Task: estimate the RPBE result for C interstitial at the asymmetric Σ75 (3 $\bar{4}$ 0)/(2 $\bar{1}$1 10) grain boundary in bcc Mo (52.2°) (position 42 in the MLIP stability order of 140 sites (most stable = 1), coverage of 0.67 solute atoms per nm²) (remark: not checked against measurements).
Answer: segregation energy from its most stable site in bulk Mo (negative if bound) -1.35 eV